compound; system; method; remark; result
α-quartz silicon dioxide; arsenic-on-silicon substitution paired with a tin-on-silicon substitution, charge 0, spin 1/2, about C1 symmetry, nucleus: O with 1 Si at 1.63 Å and 1 As at 1.83 Å, 1.83 Å from the atom with the most spin; hybrid DFT (HSE06); this charge is never the stable one; "principal component of A(¹⁷O) with the smallest absolute value -100 MHz; intermediate-magnitude principal value of the ¹⁷O hyperfine tensor -100 MHz; principal component of A(¹⁷O) with the largest absolute value -213 MHz; core contribution to the ¹⁷O Fermi contact term 29.6 MHz"
monoclinic hafnium dioxide; vacancy on the hafnium sublattice paired with the hydrogen interstitial, μ_tot(q = +1) = 0 μB, μ_tot(q = 0) = 1 μB, q = +1 in a metastable atomic configuration; DD-r²SCAN; "may be a broken-symmetry spin state; the host also self-traps holes; such values missed their lab check"; vertical absorption energy for exciting a valence band electron to the defect at charge +1 1.92 eV